First-principles data

[PBEsol] trigonal InGaAl4P6 (P3m1, trigonal) (remark: doubtful: the cell and its end members may not have kept one structure): GaAl2P3–InAl2P3 mixing energy (P3m1 endmembers as reference) = 3.878 meV per atom